Relaxed structures from a DFT study of the reaction Si-Si + HCl → Si-Cl + H-Si of one molecule with one Si-Si bond in amorphous SiOₓ with x = 1.75 (modelled as Si40O70)

They can include metastable forms, forms that only their symmetry keeps from distorting, and reference structures, such as a clean host or a free molecule. Many lattices were held, and may come from another functional. Learned potentials proposed many of the starting structures, and made any amorphous part.

A cell of the film after the reaction (1 Cl, 1 H, 70 O and 40 Si atoms), relaxed in r2SCAN+rVV10:
112
Lattice="11.7108 -0.0934 -0.024 -0.0935 11.9076 -0.0671 -0.0239 -0.0672 11.7924" pbc="T T T"
O 11.306 6.286 -0.024
O 9.05 4.959 0.092
Si 7.901 6.101 0.078
O 1.259 8.533 0.212
O 2.178 5.933 0.347
O 0.114 1.438 0.399
O 4.166 4.231 0.388
Si 8.254 0.207 0.531
Si 5.77 4.028 0.495
O 6.496 5.468 0.541
O 10.614 10.046 0.731
O 6.75 11.372 0.845
Si 6.223 9.826 0.852
O 11.287 3.856 0.953
O 8.323 7.286 1.079
Si 0.242 2.585 1.512
O 4.746 9.692 1.527
O 1.825 2.811 1.767
O 8.826 0.929 1.872
O 5.993 3.302 1.934
Si 7.744 8.474 2.015
Si 10.478 9.892 2.348
O 9.011 9.268 2.648
O 11.085 1.998 2.771
O 2.622 8.604 2.768
O -0.061 9.004 2.876
Si 3.847 9.672 2.859
Si 2.798 3.129 3.035
Si 9.912 0.917 3.088
O 3.205 11.145 3.058
O 10.516 11.345 3.085
Si 5.075 3.664 3.242
O 6.904 7.834 3.241
O 5.152 5.264 3.571
Si 1.245 8.428 3.633
O 2.058 4.412 3.701
O 2.741 1.751 3.898
O 1.009 6.856 4.001
O 4.837 9.306 4.097
Si 3.375 0.34 4.306
O 9.138 1.325 4.46
Si 5.962 8.193 4.514
O 5.675 2.935 4.568
O 4.935 0.479 4.708
Si 1.869 5.659 4.692
Si 4.888 6.168 4.91
O 1.424 9.295 4.97
O 3.282 6.326 5.105
Si 5.834 1.599 5.486
O 2.395 11.731 5.479
Si 8.12 0.996 5.698
Cl 0.36 2.089 5.694
O 6.939 8.827 5.657
O 8.09 11.271 5.747
O 1.156 5 5.996
Si 1.991 10.298 6.076
O 5.453 5.371 6.192
Si 7.208 10.165 6.525
O 3.328 9.636 6.729
Si 0.614 3.717 6.832
O 5.762 10.836 6.809
O 5.153 1.822 6.975
O 8.588 1.702 7.115
O 0.848 10.543 7.188
O 10.885 3.987 7.414
O 7.171 3.877 7.46
Si 6.259 5.2 7.555
O 0.979 7.974 7.589
Si 4.452 10.364 7.623
O 7.184 6.512 7.795
O 7.924 9.855 7.932
O 1.581 3.309 8.055
O 10.452 9.197 8.099
Si 8.193 2.85 8.24
H 0.552 5.592 8.183
O 3.039 6.314 8.201
Si 0.339 9.362 8.158
O 3.817 11.725 8.228
Si 4.661 1.251 8.418
Si 1.464 6.668 8.405
Si 9.995 4.246 8.734
O 9.566 5.82 8.705
O 4.957 9.312 8.717
O 5.244 5.04 8.805
Si 9.005 9.028 8.802
Si 8.323 6.845 8.908
O 3.638 2.262 9.137
O 5.909 1.035 9.434
Si 2.084 2.595 9.41
Si 4.029 5.898 9.451
O 0.89 9.613 9.639
O 1.245 1.268 9.803
O 1.332 6.972 9.977
Si 7.024 2.015 10.106
O 10.814 4.067 10.147
O 4.608 7.219 10.197
Si 4.69 8.822 10.222
O 9.075 9.577 10.332
O 7.681 6.585 10.373
O 10.809 11.53 10.39
O 2.009 3.635 10.658
O 3.313 9.478 10.746
Si 0.567 0.412 11.001
O 6.282 3.142 11.014
Si 1.738 9.671 11.009
O 7.967 1.218 11.146
O 5.954 9.274 11.113
Si 3.007 4.803 11.216
Si 9.751 10.683 11.311
O 1.479 11.182 11.544
Si 10.617 4.734 11.632
Si 1.054 6.916 11.552

A cell of the film with the gas or its products, at a minimum along the reaction's path (1 Cl, 1 H, 70 O and 40 Si atoms), relaxed in r2SCAN+rVV10:
112
Lattice="11.7108 -0.0934 -0.024 -0.0935 11.9076 -0.0671 -0.0239 -0.0672 11.7924" pbc="T T T"
O 1.097 8.439 0.025
Si 10.505 4.73 0.068
Si 7.856 6.002 0.211
O 11.181 6.208 0.226
O 2.094 5.946 0.262
O 0.163 1.286 0.442
O 4.083 4.199 0.442
Si 8.332 0.342 0.544
Si 5.693 3.997 0.545
O 8.972 4.877 0.568
O 6.397 5.448 0.602
O 10.558 10.054 0.745
O 6.809 11.536 0.839
Si 6.236 10.011 0.878
O 11.307 3.694 0.98
O 8.159 7.373 0.981
Si 0.292 2.445 1.553
O 4.76 9.976 1.562
O 1.881 2.663 1.783
O 8.903 1.02 1.907
O 5.941 3.252 1.969
Si 7.674 8.537 1.994
Si 10.438 9.862 2.357
O 2.608 8.713 2.596
O 8.998 9.19 2.669
O -0.062 9.013 2.849
Si 3.796 9.808 2.837
O 11.197 1.895 2.87
Si 2.775 3.086 3.081
O 3.095 11.242 3.133
O 10.453 11.29 3.132
Si 9.944 0.897 3.156
O 6.779 7.883 3.173
Si 5.05 3.614 3.297
Si 1.282 8.441 3.526
O 2.056 4.457 3.55
O 5.109 5.224 3.584
O 1.068 6.866 3.855
O 2.599 1.827 4.108
O 4.734 9.347 4.088
Si 3.252 0.393 4.427
O 9.159 1.299 4.524
Si 5.863 8.223 4.469
O 5.67 2.925 4.636
Si 1.836 5.647 4.601
O 4.823 0.507 4.808
Si 4.844 6.173 4.89
O 1.562 9.243 4.884
O 3.237 6.264 5.14
Cl 9.692 6.912 5.402
Si 5.805 1.579 5.547
O 6.855 8.829 5.611
O 2.281 11.725 5.582
Si 8.096 0.972 5.731
O 1.062 4.911 5.822
O 8.056 11.249 5.803
Si 1.942 10.234 6.072
O 5.467 5.449 6.185
Si 7.171 10.113 6.539
H 9.867 6.376 6.564
O 3.259 9.631 6.813
O 5.73 10.778 6.867
O 8.543 1.719 7.133
O 5.194 1.792 7.068
O 0.676 10.334 7.061
Si 0.923 4.526 7.39
O 7.142 3.927 7.463
O 0.813 7.738 7.532
Si 6.211 5.235 7.573
O 11.107 3.976 7.662
Si 4.419 10.316 7.691
O 1.782 3.243 7.939
O 7.094 6.547 7.928
O 7.914 9.736 7.914
Si 0.3 9.175 8.112
Si 8.169 2.899 8.229
O 10.433 9.07 8.307
O 3.849 11.689 8.332
Si 1.451 6.519 8.402
Si 4.723 1.198 8.51
O 9.575 5.85 8.483
O 3.069 6.706 8.55
Si 9.973 4.275 8.769
O 5.126 5.028 8.76
O 4.914 9.245 8.771
Si 8.94 8.984 8.908
Si 8.315 6.777 8.976
O 3.709 2.195 9.261
Si 2.149 2.574 9.378
O 5.997 0.994 9.499
O 1.133 9.468 9.451
Si 4.116 5.985 9.588
O 1.252 1.286 9.803
O 0.79 6.61 9.882
Si 7.044 2.073 10.139
O 10.503 4.156 10.309
O 4.93 7.179 10.34
Si 4.768 8.786 10.302
O 7.878 6.179 10.412
O 8.947 9.66 10.386
O 10.857 11.452 10.351
O 2.002 3.681 10.565
O 3.341 9.252 10.882
Si 1.764 9.552 10.924
Si 0.609 0.349 10.966
O 6.211 3.141 11.044
O 5.974 9.432 11.146
O 8.076 1.386 11.18
Si 2.987 4.81 11.222
Si 9.743 10.729 11.318
O 1.525 11.079 11.418
Si 0.852 6.802 11.487

A cell of the film with the gas or its products, at a minimum along the reaction's path (1 Cl, 1 H, 70 O and 40 Si atoms), relaxed in r2SCAN+rVV10:
112
Lattice="11.7108 -0.0934 -0.024 -0.0935 11.9076 -0.0671 -0.0239 -0.0672 11.7924" pbc="T T T"
O 8.934 4.856 0.031
O 1.05 8.465 -0.034
O 11.166 6.133 0.092
O 2.065 5.989 0.208
O 6.446 5.518 0.349
Si 5.713 4.09 0.427
O 4.106 4.334 0.432
O 0.176 1.342 0.452
Si 8.293 0.35 0.65
O 10.529 10.036 0.718
Si 6.311 9.85 0.857
O 6.87 11.382 0.949
O 11.153 3.709 1.073
O 8.315 7.213 1.053
O 4.835 9.761 1.527
Si 0.263 2.496 1.571
O 1.851 2.774 1.727
O 6.023 3.353 1.847
O 8.861 1.055 2
Si 7.749 8.399 1.993
Si 10.448 9.825 2.335
O 2.625 8.625 2.553
O 9.027 9.135 2.678
O -0.037 8.975 2.79
Si 3.848 9.68 2.783
O 11.229 1.868 2.895
Si 2.838 3.085 2.988
O 3.196 11.151 3.002
O 10.466 11.261 3.095
Si 9.974 0.874 3.185
Si 5.117 3.606 3.188
O 6.834 7.789 3.183
O 5.117 5.199 3.544
Si 1.297 8.397 3.484
O 2.148 4.421 3.579
O 1.087 6.83 3.848
O 2.706 1.753 3.921
O 4.747 9.228 4.063
Si 3.369 0.333 4.264
O 5.765 2.86 4.489
Si 5.89 8.122 4.46
O 9.244 1.232 4.592
Si 1.871 5.62 4.597
O 4.936 0.444 4.658
O 1.559 9.234 4.827
Si 4.87 6.083 4.896
O 3.266 6.231 5.16
Si 5.866 1.534 5.436
O 2.415 11.7 5.438
O 6.848 8.75 5.613
Si 8.125 0.873 5.728
O 1.034 4.903 5.782
O 8.098 11.145 5.792
Si 2.037 10.238 5.968
O 5.495 5.249 6.128
Si 7.172 10.038 6.513
O 3.328 9.579 6.703
Cl 9.376 7.094 6.83
O 5.763 10.754 6.844
O 5.206 1.758 6.94
O 0.832 10.473 7.001
O 8.498 1.55 7.177
Si 0.816 4.588 7.352
O 0.754 7.893 7.52
O 7.158 3.824 7.573
O 11.006 3.985 7.561
Si 6.15 5.086 7.574
Si 4.422 10.309 7.632
O 7.868 9.624 7.922
O 1.685 3.35 7.983
O 6.952 6.428 7.963
Si 0.391 9.376 8.079
O 3.8 11.694 8.184
Si 8.162 2.72 8.286
Si 1.361 6.604 8.316
O 10.54 9.58 8.283
Si 4.682 1.197 8.384
O 2.992 6.702 8.43
O 4.978 4.94 8.683
Si 8.369 6.596 8.725
Si 10.034 3.952 8.849
O 4.873 9.292 8.769
Si 9.098 9.342 8.882
O 9.385 5.409 9.046
O 3.673 2.219 9.092
H 9.184 7.905 9.274
O 5.904 0.958 9.437
Si 2.136 2.611 9.357
O 1.23 9.581 9.425
Si 4.024 5.98 9.486
O 1.285 1.296 9.799
O 0.755 6.68 9.813
Si 6.943 2.003 10.147
O 4.843 7.166 10.236
O 10.821 3.785 10.286
O 7.787 6.75 10.294
Si 4.76 8.775 10.282
O 8.877 9.943 10.348
O 10.878 11.534 10.389
O 2.054 3.643 10.609
O 6.095 3.149 10.928
O 3.36 9.266 10.926
Si 1.787 9.591 10.933
Si 0.648 0.401 10.991
O 6.012 9.365 11.104
Si 2.976 4.854 11.191
O 7.871 1.348 11.297
Si 0.817 6.823 11.418
Si 9.758 10.863 11.374
O 1.532 11.108 11.46
Si 10.512 4.567 11.705
Si 7.871 6.048 11.74

A cell of the film after the reaction (1 Cl, 1 H, 70 O and 40 Si atoms), relaxed in r2SCAN+rVV10:
112
Lattice="11.7108 -0.0934 -0.024 -0.0935 11.9076 -0.0671 -0.0239 -0.0672 11.7924" pbc="T T T"
Si 10.598 4.674 -0.03
O 1.146 8.474 0.02
Si 7.992 6.154 0.109
O 11.23 6.174 0.088
O 9.017 4.899 0.218
O 2.117 5.962 0.204
O 4.173 4.328 0.345
O 6.51 5.535 0.282
Si 5.779 4.101 0.393
O 0.191 1.348 0.459
Si 8.289 0.221 0.568
O 10.449 9.826 0.767
Si 6.301 9.793 0.891
O 6.848 11.329 0.982
O 11.266 3.752 1.093
O 8.344 7.175 1.292
O 4.806 9.664 1.511
Si 0.308 2.498 1.572
O 1.9 2.754 1.723
O 8.923 1.014 1.844
O 6.041 3.429 1.853
Si 7.722 8.406 2.127
Si 10.412 9.767 2.396
O 2.583 8.589 2.571
O 8.973 9.165 2.841
Si 3.802 9.653 2.754
O 11.233 1.875 2.873
O 11.63 8.833 2.867
O 3.165 11.14 2.898
Si 2.839 3.066 3.013
O 10.503 11.257 3.028
Si 9.982 0.859 3.082
Si 5.102 3.649 3.176
O 6.745 7.792 3.257
Si 1.281 8.357 3.536
O 5.043 5.236 3.557
O 2.085 4.34 3.66
O 2.717 1.715 3.916
O 1.081 6.785 3.881
O 4.676 9.27 4.075
Si 3.419 0.297 4.175
O 5.004 0.448 4.463
O 9.193 1.212 4.454
O 5.749 2.905 4.475
Si 5.774 8.133 4.507
Si 1.802 5.555 4.658
Si 4.798 6.082 4.935
O 1.585 9.184 4.878
Si 5.856 1.526 5.343
O 3.201 6.115 5.27
O 2.594 11.613 5.397
Si 8.087 0.832 5.589
O 8.06 11.102 5.634
O 6.755 8.708 5.666
O 0.879 4.902 5.815
Si 2.166 10.186 5.976
O 5.56 5.306 6.124
Si 7.172 10.035 6.471
O 3.442 9.482 6.7
O 5.143 1.693 6.828
O 5.793 10.81 6.822
O 8.483 1.497 7.03
O 1.036 10.553 7.046
Si 0.671 4.695 7.408
O 7.13 3.722 7.482
O 0.796 7.996 7.536
Si 6.174 5.025 7.568
Si 4.486 10.293 7.623
O 10.804 4.354 7.673
O 7.952 9.609 7.815
Cl 9.703 7.195 7.883
O 1.377 3.361 8.047
O 6.963 6.358 8.072
Si 0.418 9.497 8.079
O 10.584 9.794 8.087
O 3.772 11.645 8.146
Si 8.14 2.599 8.192
Si 4.587 1.189 8.279
Si 1.397 6.686 8.304
O 3.035 6.713 8.365
O 4.969 4.878 8.648
H 9.035 11.71 8.638
Si 9.161 10.253 8.684
O 5.01 9.318 8.767
O 3.515 2.225 8.863
Si 9.918 3.856 8.931
Si 8.258 6.415 9.02
Si 2.021 2.596 9.326
O 8.752 4.921 9.315
O 5.763 1.016 9.392
Si 4.035 5.963 9.429
O 1.15 9.629 9.495
O 1.232 1.256 9.814
O 0.863 6.737 9.828
Si 6.922 1.934 10.078
O 4.889 7.137 10.169
O 9.036 9.731 10.229
O 10.801 3.841 10.32
Si 4.821 8.749 10.252
O 8.024 6.964 10.518
O 10.915 11.412 10.512
O 2.079 3.606 10.598
O 3.397 9.255 10.833
O 6.218 3.119 10.944
Si 1.831 9.603 10.947
Si 0.661 0.357 11.04
Si 3.001 4.834 11.144
O 6.051 9.294 11.137
O 7.839 1.144 11.154
Si 0.897 6.845 11.432
Si 9.752 10.645 11.377
O 1.609 11.116 11.514

A cell of the film with the gas or its products, at a minimum along the reaction's path (1 Cl, 1 H, 70 O and 40 Si atoms), relaxed in r2SCAN+rVV10:
112
Lattice="11.7661 0.1182 -0.249 0.117 11.8672 0.2287 -0.248 0.2287 11.9931" pbc="T T T"
O 10.821 8.376 0.192
O 2.687 5.575 0.256
O 5.615 11.01 0.282
O 3.223 0.498 0.546
Si 9.383 7.829 0.71
O 8.145 1.429 0.948
O 4.857 4.204 1.026
O 4.731 8.221 1.032
O 0.196 5.312 1.098
Si 4.74 11.819 1.392
O 9.67 6.468 1.541
O 8.652 8.96 1.598
O 5.625 1.108 1.72
Si 7.189 0.85 2.137
Si 11.035 5.779 2.126
O 5.956 6.336 2.215
Si 5.583 4.774 2.337
Si 5.256 7.778 2.508
O 6.922 3.927 2.619
O 4.385 10.868 2.644
O 7.569 11.134 2.566
Si 7.841 9.572 2.85
O 10.725 4.364 2.867
O 6.44 8.777 3.046
O 1.943 7.21 3.471
O 11.339 8.75 3.472
O 7.466 1.573 3.553
O 4.564 4.621 3.587
Si 0.342 7.163 3.82
O 10.409 1.879 3.866
Si 7.372 3.136 3.962
Si 3.388 7.766 3.999
Si 10.326 3.483 4.166
O 8.801 9.417 4.166
Si 3.952 10.701 4.18
O 3.103 9.339 4.312
Cl 8.231 6.449 4.429
O 10.716 11.144 4.448
O 8.759 3.699 4.502
Si 10.391 9.571 4.524
O 3.014 11.915 4.674
H 8.15 7.675 4.816
Si 10.802 0.707 4.919
Si 4.851 4.091 5.1
O 5.254 10.556 5.146
O 6.337 3.436 5.161
O 3.848 2.847 5.336
O 0.59 0.907 5.418
O 0.153 6.742 5.399
O 3.832 7.035 5.381
Si 2.079 0.469 5.798
O 10.713 8.987 6.017
Si 11.172 4.096 6.235
O 9.998 0.753 6.35
O 0.952 4.446 6.481
Si 4.334 5.92 6.452
O 1.601 8.534 6.534
Si 0.151 7.809 6.631
Si 3.22 2.224 6.72
O 6.572 8.843 6.712
Si 5.475 10.045 6.67
O 10.139 5.202 6.82
O 2.071 11.079 7.031
O 11.139 2.854 7.298
O 4.077 9.446 7.279
O 3.133 5.454 7.447
O 5.46 6.558 7.413
O 8.056 6.665 7.354
Si 2.462 9.573 7.419
Si 2.173 4.136 7.502
O 5.997 11.332 7.497
O 4.368 1.631 7.712
Si 10.158 1.638 7.735
Si 6.728 7.519 7.656
O 6.939 1.829 7.97
Si 9.04 5.534 7.955
Si 5.685 0.82 8.136
O -0.039 7.187 8.102
O 8.225 4.189 8.379
Si 8.21 2.577 8.661
O 10.906 0.84 8.94
O 1.929 9.315 8.911
O 1.579 3.952 8.987
O 9.81 6.185 9.236
O 6.827 8.006 9.176
Si 11.178 7.066 9.374
O 5.529 0.363 9.675
O 2.275 1.717 10.215
O 10.867 10.385 10.246
O 8.099 2.365 10.289
Si 2.131 3.308 10.349
Si 2.388 9.448 10.443
O 0.45 6.073 10.525
O 3.725 8.591 10.568
Si 10.996 11.957 10.607
O 3.573 3.994 10.68
Si 6.914 8.522 10.696
O 7.151 10.135 10.67
O 2.731 10.993 10.742
Si 11.329 8.928 10.78
Si 6.484 11.547 11.116
Si 2.066 0.462 11.213
O 9.614 0.506 11.29
O 4.802 6.339 11.272
Si 8.125 1.157 11.399
O 8.173 7.789 11.427
O 1.17 8.914 11.37
O 0.47 0.291 11.471
O 1.072 3.721 11.513
Si 4.858 7.951 11.517
Si 3.857 5.143 11.786
Si 0.934 5.313 11.867

A cell of the film with the gas or its products, at a minimum along the reaction's path (1 Cl, 1 H, 70 O and 40 Si atoms), relaxed in r2SCAN+rVV10:
112
Lattice="11.7661 0.1182 -0.249 0.117 11.8672 0.2287 -0.248 0.2287 11.9931" pbc="T T T"
O 2.664 5.558 0.25
O 10.843 8.334 0.199
O 5.614 11.017 0.272
O 3.226 0.515 0.536
Si 9.396 7.833 0.73
O 8.139 1.457 0.94
O 4.757 8.205 1.012
O 4.859 4.235 1.059
O 0.171 5.285 1.099
Si 4.742 11.831 1.38
O 9.659 6.474 1.594
O 8.68 8.966 1.62
O 5.621 1.124 1.704
Si 7.184 0.866 2.126
Si 11.045 5.766 2.146
O 6.009 6.356 2.238
Si 5.602 4.798 2.361
Si 5.281 7.801 2.501
O 7.569 11.151 2.533
O 6.949 3.959 2.649
O 4.382 10.879 2.631
O 10.701 4.362 2.887
Si 7.867 9.6 2.868
O 6.457 8.808 3.027
H 8.24 6.325 3.186
O 7.445 1.582 3.547
O 1.964 7.206 3.467
O 11.35 8.732 3.476
O 4.584 4.657 3.61
Si 0.365 7.157 3.826
O 10.421 1.854 3.851
Si 7.378 3.138 3.986
Si 3.406 7.778 3.992
Si 10.332 3.454 4.18
O 8.839 9.513 4.162
Si 3.955 10.713 4.169
O 3.106 9.35 4.298
Cl 8.243 6.546 4.454
Si 10.417 9.571 4.536
O 10.84 11.127 4.485
O 8.773 3.644 4.553
O 3.023 11.93 4.67
Si 10.85 0.711 4.923
Si 4.864 4.115 5.121
O 5.26 10.563 5.129
O 6.341 3.445 5.18
O 3.854 2.874 5.348
O 0.624 0.994 5.424
O 0.186 6.726 5.401
O 3.86 7.058 5.377
Si 2.096 0.49 5.796
O 10.729 8.965 6.024
Si 11.188 4.08 6.242
O 10.039 0.757 6.351
O 0.964 4.438 6.489
Si 4.344 5.948 6.463
O 1.621 8.524 6.534
Si 0.171 7.796 6.632
Si 3.24 2.236 6.734
O 6.57 8.866 6.724
Si 5.478 10.064 6.659
O 10.152 5.2 6.797
O 2.031 11.084 6.999
O 11.154 2.863 7.333
O 8.039 6.634 7.262
O 4.072 9.488 7.271
O 3.131 5.477 7.442
O 5.449 6.595 7.443
Si 2.457 9.591 7.406
Si 2.188 4.148 7.51
O 6.002 11.356 7.474
Si 6.749 7.529 7.636
Si 10.178 1.634 7.743
O 4.388 1.656 7.731
Si 9.037 5.537 7.915
O 6.958 1.835 7.959
Si 5.703 0.83 8.131
O -0.007 7.171 8.104
O 8.24 4.19 8.366
Si 8.226 2.579 8.655
O 10.913 0.824 8.949
O 1.93 9.343 8.902
O 1.608 3.978 9.003
O 9.778 6.226 9.192
O 6.931 7.981 9.163
Si 11.168 7.065 9.362
O 5.556 0.356 9.666
O 2.258 1.705 10.198
O 8.1 2.368 10.282
O 10.851 10.376 10.277
Si 2.132 3.296 10.357
Si 2.395 9.447 10.434
O 0.402 6.049 10.532
O 3.731 8.584 10.55
Si 10.995 11.951 10.621
O 3.578 3.955 10.726
Si 6.936 8.502 10.684
O 7.153 10.119 10.678
Si 11.334 8.916 10.78
O 2.742 10.986 10.757
Si 6.495 11.539 11.116
Si 2.066 0.458 11.212
O 9.619 0.52 11.301
O 4.785 6.323 11.263
Si 8.128 1.166 11.4
O 1.177 8.901 11.356
O 0.473 0.277 11.48
O 1.057 3.701 11.511
O 8.175 7.779 11.46
Si 4.866 7.935 11.491
Si 3.846 5.133 11.803
Si 0.911 5.292 11.864

A cell of the film after the reaction (1 Cl, 1 H, 70 O and 40 Si atoms), relaxed in r2SCAN+rVV10:
112
Lattice="11.7661 0.1182 -0.249 0.117 11.8672 0.2287 -0.248 0.2287 11.9931" pbc="T T T"
O 11.167 8.163 0.136
O 5.653 11.028 0.249
O 2.583 5.577 0.408
O 3.261 0.415 0.555
Si 9.667 8.061 0.702
O 8.144 1.443 0.928
O 4.816 4.186 1.035
O 0.049 5.299 1.163
O 5 7.981 1.366
Si 4.787 11.768 1.411
O 9.504 9.479 1.49
O 9.614 6.716 1.625
O 5.657 1.051 1.788
O 6.488 5.99 1.987
Si 7.244 0.83 2.141
O 7.333 8.547 2.101
Si 10.895 5.849 2.175
Si 5.734 4.586 2.283
Si 6.166 7.507 2.398
O 7.652 11.114 2.464
O 6.922 3.556 2.602
Si 8.347 9.69 2.6
O 4.44 10.78 2.633
O 10.481 4.455 2.895
H 4.041 6.827 3.063
O 1.735 7.108 3.518
O 7.605 1.394 3.622
O 4.79 4.652 3.596
O 11.413 8.838 3.581
Si 0.181 7.17 3.903
O 10.495 1.977 3.958
Si 7.38 2.943 4.039
Si 3.206 7.422 4.081
O 8.899 9.406 4.097
Si 10.26 3.568 4.232
O 3.384 9.018 4.185
Si 4.076 10.462 4.163
Cl 6.233 7.504 4.439
O 10.683 11.226 4.47
O 8.682 3.675 4.614
Si 10.428 9.646 4.598
O 3.044 11.541 4.797
Si 10.867 0.758 4.963
Si 4.894 4.054 5.108
O 5.437 10.447 5.064
O 6.274 3.189 5.184
O 3.72 2.943 5.278
O 0.685 0.813 5.414
O 0.002 6.777 5.484
O 3.456 6.751 5.53
Si 2.149 0.325 5.849
O 10.725 9.099 6.111
Si 11.188 4.2 6.257
O 10.076 0.79 6.399
O 0.973 4.547 6.525
Si 4.327 5.823 6.541
O 1.587 8.606 6.528
Si 5.559 10.1 6.65
Si 3.196 2.204 6.661
Si 0.139 7.876 6.676
O 10.139 5.277 6.852
O 6.671 8.973 6.988
O 4.121 9.476 7.097
O 11.166 2.919 7.279
O 7.993 6.648 7.292
O 2.076 11.08 7.252
O 5.391 6.69 7.394
Si 2.543 9.546 7.433
O 5.93 11.472 7.409
Si 2.136 4.055 7.55
O 3.283 5.21 7.628
O 4.433 1.816 7.654
Si 6.721 7.535 7.747
Si 10.22 1.693 7.77
O 7.007 1.877 7.957
Si 9.028 5.604 7.97
Si 5.698 0.935 8.095
O 0.036 7.202 8.126
O 8.265 4.242 8.432
Si 8.258 2.624 8.681
O 2.304 9.074 8.944
O 10.969 0.884 8.973
O 1.476 3.918 9.015
O 9.783 6.33 9.221
O 6.869 7.789 9.329
Si 11.214 7.108 9.381
O 5.522 0.467 9.633
O 2.305 1.799 10.296
O 8.115 2.395 10.301
O 10.933 10.404 10.316
Si 2.056 3.372 10.404
Si 2.572 9.521 10.462
O 7.025 10.156 10.489
O 2.698 11.121 10.545
O 0.398 6.071 10.589
Si 11.042 11.989 10.64
O 3.464 4.124 10.71
Si 11.513 8.95 10.732
Si 6.983 8.546 10.755
O 3.944 8.907 10.968
Si 6.47 11.579 11.041
Si 2.095 0.497 11.212
O 9.633 0.532 11.283
O 4.672 6.42 11.347
O 1.332 8.981 11.331
Si 8.138 1.163 11.384
O 0.506 0.325 11.518
O 8.371 8.126 11.479
O 0.988 3.744 11.575
Si 4.979 7.966 11.744
Si 3.759 5.205 11.871
Si 0.836 5.328 11.961

A cell of the film with the gas or its products, at a minimum along the reaction's path (1 Cl, 1 H, 70 O and 40 Si atoms), relaxed in r2SCAN+rVV10:
112
Lattice="11.7661 0.1182 -0.249 0.117 11.8672 0.2287 -0.248 0.2287 11.9931" pbc="T T T"
O 10.825 8.305 0.156
O 2.508 5.543 0.299
O 5.683 11.043 0.282
O 3.288 0.535 0.542
O 11.75 5.444 0.732
Si 9.379 7.847 0.744
O 8.166 1.42 0.939
O 4.826 8.25 0.977
O 4.72 4.267 1.159
Si 4.801 11.841 1.39
O 8.69 9.07 1.541
O 9.635 6.567 1.719
O 5.671 1.116 1.763
Si 11.034 5.807 2.131
Si 7.24 0.881 2.175
O 6.013 6.376 2.245
Si 5.563 4.836 2.39
Si 5.318 7.835 2.475
O 6.892 3.959 2.599
O 4.432 10.854 2.611
O 7.64 11.177 2.671
O 10.824 4.373 2.872
Si 7.915 9.597 2.862
O 6.513 8.801 3.027
O 2.028 7.224 3.415
O 11.447 8.766 3.441
O 7.521 1.665 3.562
O 4.602 4.728 3.684
Si 0.434 7.175 3.777
O 10.348 1.886 3.891
Si 7.416 3.234 3.949
Si 3.451 7.812 3.969
O 8.9 9.333 4.128
Si 10.353 3.499 4.153
Si 4.005 10.727 4.154
O 3.133 9.378 4.299
O 8.801 3.874 4.415
O 10.759 11.145 4.416
Si 10.468 9.558 4.491
O 3.098 11.973 4.624
Si 10.855 0.706 4.888
O 5.307 10.572 5.116
O 6.434 3.56 5.192
Si 4.922 4.158 5.172
O 0.647 0.969 5.288
O 3.976 2.864 5.37
O 0.253 6.741 5.357
O 3.894 7.083 5.35
Si 2.121 0.516 5.726
O 10.816 8.994 5.984
Si 11.238 4.057 6.21
O 10.143 0.699 6.369
O 1.02 4.378 6.447
Si 4.327 5.995 6.478
O 1.698 8.517 6.53
Si 0.242 7.808 6.592
Si 5.54 10.051 6.636
Si 3.301 2.221 6.72
O 10.216 5.211 6.734
O 6.622 8.84 6.673
O 2.06 11.096 6.914
O 7.98 6.514 7.147
O 11.185 2.854 7.315
O 4.123 9.521 7.263
O 3.077 5.54 7.411
Si 2.506 9.626 7.378
Si 2.237 4.144 7.499
O 5.403 6.683 7.461
O 6.131 11.294 7.472
Si 6.777 7.51 7.594
O 4.419 1.504 7.66
Si 10.27 1.587 7.75
Si 9.068 5.514 7.821
O 7.044 1.765 7.91
Si 5.775 0.775 8.103
O 0.016 7.185 8.057
O 8.349 4.113 8.277
H 6.505 4.381 8.435
Si 8.308 2.495 8.632
O 1.959 9.428 8.875
O 11.022 0.83 8.98
O 1.636 3.953 8.981
O 9.749 6.264 9.093
O 7.053 7.936 9.118
Cl 5.464 4.14 9.155
Si 11.151 7.083 9.294
O 5.621 0.334 9.648
O 2.199 1.681 10.217
O 8.161 2.327 10.259
O 10.856 10.377 10.265
Si 2.032 3.268 10.375
O 0.371 6.041 10.448
Si 2.404 9.451 10.415
O 3.729 8.57 10.518
Si 11.049 11.939 10.645
Si 6.946 8.436 10.65
Si 11.322 8.905 10.747
O 7.145 10.058 10.665
O 2.784 10.966 10.808
O 3.431 3.91 10.883
Si 6.548 11.506 11.1
Si 2.096 0.438 11.25
O 9.675 0.519 11.318
O 4.652 6.301 11.331
O 1.171 8.882 11.304
Si 8.173 1.135 11.398
O 0.886 3.691 11.454
O 8.147 7.723 11.496
Si 4.853 7.906 11.463
Si 0.782 5.285 11.812
O 0.628 12.084 11.772
Si 3.705 5.134 11.898
